Simulation summary

yuanjiangite (AuSn), Pd substitutional on Sn, doped with 25% palladium | r2SCAN | lattice constant a: 4.212 angstrom | avg. dopant–NN distance (6 neighbors): 2.785 angstrom | lattice volume change on a per-atom basis: -5.034 %